Computed values

With HSE06+D3(BJ), we obtain for a tin atom occupying an indium lattice site (site 1 of 5) in triclinic Ga3In5Te2Se6 in P1 (1 of 10 replaced) (remark: doubtful: it includes the strain energy of another functional's geometry) a substitution energy of 1.41 eV.